Simulation summary

* monoclinic VSbO₅ in Cc: DD-r²SCANH with spin-orbit coupling excess of the least direct gap over the band gap by DD-r2SCANH 0.09 eV
* Cu3ScSe3 in R-3: DD-r²SCANH with spin-orbit coupling excess of the least direct gap over the band gap by DD-r2SCANH 0.11 eV
* BaYZn3GaO7 in P63mc: DD-r²SCANH with spin-orbit coupling excess of the least direct gap over the band gap by DD-r2SCANH 0.00 eV
* La2Pd2O5 in P42/m: DD-r²SCANH with spin-orbit coupling excess of the least direct gap over the band gap by DD-r2SCANH 0.09 eV
* rhombohedral MgZr(BO₃)₂ in R3̄: DD-r²SCANH with spin-orbit coupling excess of the least direct gap over the band gap by DD-r2SCANH 0.10 eV
* La3YTi4O14 in R-3m: DD-r²SCANH with spin-orbit coupling excess of the least direct gap over the band gap by DD-r2SCANH 0.00 eV
* rhombohedral ordered Mg₀.₈Cd₀.₂Se in R3m: DD-r²SCANH with spin-orbit coupling excess of the least direct gap over the band gap by DD-r2SCANH 0.00 eV
* tetragonal Cu₂BeSiTe₄ in I4̄: DD-r²SCANH with spin-orbit coupling excess of the least direct gap over the band gap by DD-r2SCANH 0.32 eV
* CdAlSbTe in R3m: DD-r²SCANH with spin-orbit coupling excess of the least direct gap over the band gap by DD-r2SCANH 0.00 eV
* BaMgTe2 in Pnma: DD-r²SCANH with spin-orbit coupling excess of the least direct gap over the band gap by DD-r2SCANH 0.00 eV
* orthorhombic ordered In₀.₅Ga₀.₅O in Ima2: DD-r²SCANH with spin-orbit coupling excess of the least direct gap over the band gap by DD-r2SCANH 0.67 eV
* monoclinic Sr₂CaUO₆ in P2₁/c: DD-r²SCANH with spin-orbit coupling excess of the least direct gap over the band gap by DD-r2SCANH 0.02 eV
* orthorhombic Bi₂O₂(TeO₃) in Aem2: DD-r²SCANH with spin-orbit coupling excess of the least direct gap over the band gap by DD-r2SCANH 0.00 eV
* monoclinic Tl₂PbZrSe₄ in C2/c: DD-r²SCANH with spin-orbit coupling excess of the least direct gap over the band gap by DD-r2SCANH 0.72 eV
* cubic ordered In₁.₅Ga₀.₅O₃ in Ia3̄: DD-r²SCANH with spin-orbit coupling excess of the least direct gap over the band gap by DD-r2SCANH 0.07 eV
* orthorhombic Mg₂ZnO₃ in Immm: DD-r²SCANH with spin-orbit coupling excess of the least direct gap over the band gap by DD-r2SCANH 0.59 eV
* Sc2TiO5 in Pnma: DD-r²SCANH excess of the least direct gap over the band gap by DD-r2SCANH 0.04 eV
* monoclinic Y₂Mo₄O₁₅ in P2₁/c: DD-r²SCANH with spin-orbit coupling excess of the least direct gap over the band gap by DD-r2SCANH 0.06 eV
* hexagonal scandium oxysulphide in P6₃/mmc: DD-r²SCANH excess of the least direct gap over the band gap by DD-r2SCANH 0.64 eV
* orthorhombic Ba₂BiInS₅ in Cmc2₁: DD-r²SCANH with spin-orbit coupling excess of the least direct gap over the band gap by DD-r2SCANH 0.43 eV
* ZrSnS3 in Pnma: DD-r²SCANH with spin-orbit coupling excess of the least direct gap over the band gap by DD-r2SCANH 0.00 eV
* Cd2TeS in I-42d: DD-r²SCANH with spin-orbit coupling excess of the least direct gap over the band gap by DD-r2SCANH 0.00 eV
* cubic perovskite strontium tin oxide: DD-r²SCANH with spin-orbit coupling excess of the least direct gap over the band gap by DD-r2SCANH 0.80 eV
* orthorhombic In₂AlN₃ in Cmc2₁: DD-r²SCANH with spin-orbit coupling excess of the least direct gap over the band gap by DD-r2SCANH 0.00 eV
* orthorhombic Y₂TiO₅ in Pnma: DD-r²SCANH with spin-orbit coupling excess of the least direct gap over the band gap by DD-r2SCANH 0.00 eV
* BaMg2Sb2O8 in R-3: DD-r²SCANH with spin-orbit coupling excess of the least direct gap over the band gap by DD-r2SCANH 0.00 eV
* rock salt-derived Mg₂NbN₃ in C2/m: DD-r²SCANH with spin-orbit coupling excess of the least direct gap over the band gap by DD-r2SCANH 0.41 eV
* rhombohedral ScSb₃S₆ in R3̄: DD-r²SCANH with spin-orbit coupling excess of the least direct gap over the band gap by DD-r2SCANH 0.07 eV
* AlTe in P63/mmc: DD-r²SCANH with spin-orbit coupling excess of the least direct gap over the band gap by DD-r2SCANH 1.18 eV
* monoclinic CsRbSnS₃ in C2/m: DD-r²SCANH with spin-orbit coupling excess of the least direct gap over the band gap by DD-r2SCANH 0.01 eV
* rutile-type ZrO2 in P42/mnm: DD-r²SCANH with spin-orbit coupling excess of the least direct gap over the band gap by DD-r2SCANH 0.00 eV
* orthorhombic ZnAl₂GeN₄ in Pmn2₁: DD-r²SCANH with spin-orbit coupling excess of the least direct gap over the band gap by DD-r2SCANH 0.00 eV